First-principles data

HSE06 on r2SCAN geometries gives a Zn atom (bonded to 4 O at 1.90 to 2.03 Å) in amorphous InGaZnO4 of low density (4.75 g/cm³) (defect-free, quenched sample 3) (remark: such values missed their lab check; a learned potential made the glass) a quadrupole coupling C_Q of ⁶⁷Zn of -26.2 MHz.